Q: What does AM05 give for L10 NiPt [#123] (remark: doubtful: it includes the strain energy of another functional's geometry)?
A: The energy of mixing from Ni and Pt in the Fm-3m structure is -76.96 meV/atom.